Computed values

According to r2SCAN+SOC, Ti4Pd4Zn (I4/mmm) has a N(E) within ~0.2 eV of E_F of 0.833 states/eV per atom. At the hybrid DFT (HSE06) level, Pd3Cd (P63/mmc) shows a B_0 of 139 GPa. According to r2SCAN+SOC, the ScPtAgIn (110) surface (F-43m) (thickness t = 4.7 Å) has a work function Φ of 4.19 eV. According to DFT (r2SCAN), Ni2Cu (C2/c) has a net magnetic moment μ of 0.39 μ_B/atom. According to HISS, Bi3Te2Se (P-3m1) has a computed ε(lowest unoccupied) − ε(highest occupied) of 0.000 eV. According to SOGGA, the (0001) surface of MgNi3 (P63/mmc) (4.1 Å film) (remark: doubtful) has a net magnetic moment μ of 0.38 μ_B/atom. At the PBEsol+DMFT level, a neutral W vacancy (site 3 of 3) in VW3Se8 (Pmm2) (supercell size: 24 atoms) shows a maximum PM-phase persistent d-shell moment of 0.421 Bohr magnetons and a max. instantaneous d moment of 1.868 Bohr magnetons. At the PET-OMat-S (machine-learned potential) level, Sc4SbTe2S2 (C2/m) shows a Voigt–Reuss–Hill shear modulus of 32.92 GPa, an isotropic Young's modulus in the Voigt–Reuss–Hill (VRH) scheme of 82.34 GPa, a maximum phonon frequency at Γ (simulation cell) of 271.3 cm⁻¹, an excess enthalpy over a mechanical mixture of C2/m Sc4SbTe4 and C2/m Sc4SbS4 of 5.595 meV per atom, a Poisson's ratio (Voigt–Reuss–Hill average) of 0.251 and a polycrystalline longitudinal sound velocity of 4.596 km s⁻¹. At the PET-MAD-S 1.6 (machine-learned potential) level, an atomically thin sheet of TaWS2Se2 (Cm) (1 monolayer) (remark: doubtful: it includes the strain energy of another functional's geometry) shows an enthalpy of formation of -0.91 eV/atom. According to HISS+SOC, Ta2RuPt (C2/m) has a computed bandgap energy of 0.00 eV. According to DFT (PBEsol), LaAgCuZn3 (P-6m2) has a N(E) within ~0.4 eV of E_F of 0.481 states/eV per atom. At the DFT (r2SCAN) level, TiMnGaC (P-6m2) shows a N(E) within ~0.4 eV of E_F of 0.603 states/eV per atom, a spin polarization near the Fermi level of 8.99 % and a largest local magnetic moment (spin contribution) of 2.298 Bohr magnetons.